Compound & Space group & Method & Result \\
\hline
ZnAuHf & P63/mmc & DFT-r2SCAN & average QTAIM atomic volume of Hf 13.6 Å3; average QTAIM atomic volume of Au 24.6 Å3; average QTAIM atomic volume of Zn 15.5 Å3 \\
CuAc2RbS4 & Cmcm & r²SCAN+rVV10 & average QTAIM atomic volume of Rb 28.5 Å3; average QTAIM atomic volume of Cu 15.1 Å3; average QTAIM atomic volume of Ac 24.6 Å3; average QTAIM atomic volume of S 33.2 Å3 \\
Cu2AuZn2 & P4/mbm & DFT-r2SCAN & average QTAIM atomic volume of Cu 12.4 Å3; average QTAIM atomic volume of Au 19.6 Å3; average QTAIM atomic volume of Zn 11.9 Å3 \\
AlCaCsTe3 & Cmcm & r²SCAN+rVV10 & average QTAIM atomic volume of Cs 40.3 Å3; average QTAIM atomic volume of Ca 14.4 Å3; average QTAIM atomic volume of Al 8.8 Å3; average QTAIM atomic volume of Te 53.4 Å3 \\
Mg2MoNi9 & R3m & DFT-r2SCAN & average QTAIM atomic volume of Mg 4.8 Å3; average QTAIM atomic volume of Mo 13.3 Å3; average QTAIM atomic volume of Ni 13.0 Å3 \\
HgRa2F8 & Immm & DFT-r2SCAN & average QTAIM atomic volume of Ra 25.9 Å3; average QTAIM atomic volume of Hg 15.0 Å3; average QTAIM atomic volume of F 14.2 Å3 \\
Fe3VHf2 & R-3m & DFT-r2SCAN & average QTAIM atomic volume of Hf 14.8 Å3; average QTAIM atomic volume of V 12.7 Å3; average QTAIM atomic volume of Fe 15.7 Å3 \\
InHF & C2/m & r²SCAN+rVV10 & average QTAIM atomic volume of In 25.7 Å3; average QTAIM atomic volume of H 6.6 Å3; average QTAIM atomic volume of F 14.2 Å3 \\
ZnSc2Y6 & P42/mnm & DFT-r2SCAN & average QTAIM atomic volume of Y 25.7 Å3; average QTAIM atomic volume of Sc 37.0 Å3; average QTAIM atomic volume of Zn 35.1 Å3 \\
NiCs3F7 & P4/mbm & r²SCAN+U & average QTAIM atomic volume of Cs 34.0 Å3; average QTAIM atomic volume of Ni 6.0 Å3; average QTAIM atomic volume of F 14.9 Å3 \\
ZnCuMn4N2 & Amm2 & DFT-r2SCAN & average QTAIM atomic volume of Mn 10.5 Å3; average QTAIM atomic volume of Cu 15.3 Å3; average QTAIM atomic volume of Zn 15.7 Å3; average QTAIM atomic volume of N 9.8 Å3 \\
ErMnSi & Pnma & DFT-r2SCAN & average QTAIM atomic volume of Er 16.1 Å3; average QTAIM atomic volume of Mn 15.6 Å3; average QTAIM atomic volume of Si 23.8 Å3 \\
GaHfSe & P4/nmm & DFT-r2SCAN & average QTAIM atomic volume of Ga 18.9 Å3; average QTAIM atomic volume of Hf 14.2 Å3; average QTAIM atomic volume of Se 23.5 Å3 \\
PtScGe & P-62m & DFT-r2SCAN & average QTAIM atomic volume of Sc 10.5 Å3; average QTAIM atomic volume of Pt 24.1 Å3; average QTAIM atomic volume of Ge 17.4 Å3 \\
CaAl & Pbcm & DFT-r2SCAN & average QTAIM atomic volume of Ca 16.3 Å3; average QTAIM atomic volume of Al 35.5 Å3 \\
Be3(AsO4)2·2H2O & C2/c & DFT-r2SCAN & average QTAIM atomic volume of Be 1.4 Å3; average QTAIM atomic volume of H 2.0 Å3; average QTAIM atomic volume of As 7.4 Å3; average QTAIM atomic volume of O 16.1 Å3 \\
Zn8Pt4Ca & I4/mmm & DFT-r2SCAN & average QTAIM atomic volume of Ca 13.3 Å3; average QTAIM atomic volume of Pt 21.0 Å3; average QTAIM atomic volume of Zn 13.7 Å3 \\
ZrRu2Si & Cmcm & DFT-r2SCAN & average QTAIM atomic volume of Ru 18.1 Å3; average QTAIM atomic volume of Zr 12.6 Å3; average QTAIM atomic volume of Si 11.7 Å3 \\
Ti2Co3In & P-3m1 & DFT-r2SCAN & average QTAIM atomic volume of Ti 9.9 Å3; average QTAIM atomic volume of Co 15.3 Å3; average QTAIM atomic volume of In 16.4 Å3 \\
In4SrGe2 & Cmmm & DFT-r2SCAN & average QTAIM atomic volume of Sr 21.0 Å3; average QTAIM atomic volume of In 26.2 Å3; average QTAIM atomic volume of Ge 28.8 Å3 \\
NaSbBr2Cl4 & P42/m & r²SCAN+rVV10 & average QTAIM atomic volume of Na 9.6 Å3; average QTAIM atomic volume of Sb 13.1 Å3; average QTAIM atomic volume of Br 36.5 Å3; average QTAIM atomic volume of Cl 30.8 Å3 \\
SnHfBr6 & P-31c & r²SCAN+rVV10 & average QTAIM atomic volume of Hf 12.6 Å3; average QTAIM atomic volume of Sn 22.9 Å3; average QTAIM atomic volume of Br 38.0 Å3 \\
OsHfAs & P-62m & DFT-r2SCAN & average QTAIM atomic volume of Hf 13.1 Å3; average QTAIM atomic volume of Os 18.9 Å3; average QTAIM atomic volume of As 16.7 Å3 \\
CsMoO11N3 & C2 & DFT-r2SCAN & average QTAIM atomic volume of Cs 37.2 Å3; average QTAIM atomic volume of Mo 9.8 Å3; average QTAIM atomic volume of N 5.9 Å3; average QTAIM atomic volume of O 16.2 Å3 \\
Pd2Cu2Zn3 & C2/m & DFT-r2SCAN & average QTAIM atomic volume of Pd 16.6 Å3; average QTAIM atomic volume of Cu 12.4 Å3; average QTAIM atomic volume of Zn 11.6 Å3 \\
RuMn2Ge & F-43m & DFT-r2SCAN & average QTAIM atomic volume of Mn 11.0 Å3; average QTAIM atomic volume of Ru 17.2 Å3; average QTAIM atomic volume of Ge 14.7 Å3 \\
In5Ir4Ni & P4/mmm & DFT-r2SCAN & average QTAIM atomic volume of Ni 13.9 Å3; average QTAIM atomic volume of Ir 19.8 Å3; average QTAIM atomic volume of In 14.3 Å3 \\
K3NaMn2Cl9 & P-3m1 & r²SCAN+U+rVV10 & average QTAIM atomic volume of K 22.9 Å3; average QTAIM atomic volume of Na 8.0 Å3; average QTAIM atomic volume of Mn 10.0 Å3; average QTAIM atomic volume of Cl 30.9 Å3 \\
Y2RhPdGa4 & Amm2 & DFT-r2SCAN & average QTAIM atomic volume of Y 15.3 Å3; average QTAIM atomic volume of Rh 22.0 Å3; average QTAIM atomic volume of Pd 21.5 Å3; average QTAIM atomic volume of Ga 17.9 Å3 \\
Sr3PbTe4 & Pmmm & r²SCAN+rVV10 & average QTAIM atomic volume of Sr 20.6 Å3; average QTAIM atomic volume of Pb 28.2 Å3; average QTAIM atomic volume of Te 50.4 Å3 \\
Na3Tl3CaCl8 & R-3m & r²SCAN+rVV10 & average QTAIM atomic volume of Na 9.2 Å3; average QTAIM atomic volume of Tl 31.3 Å3; average QTAIM atomic volume of Ca 12.9 Å3; average QTAIM atomic volume of Cl 33.7 Å3 \\
Zn2Cu5Ni & P4/mmm & DFT-r2SCAN & average QTAIM atomic volume of Ni 12.0 Å3; average QTAIM atomic volume of Cu 11.8 Å3; average QTAIM atomic volume of Zn 11.4 Å3 \\